Computed values

HfTiIr4Zn2 [P4/mmm]
functional: PET-OMat-S (machine-learned potential)
volume: 15.1 Å³ per atom

SrSbAs [P3m1]
functional: DFT (PBEsol)
volume: 28.9 Å³ per atom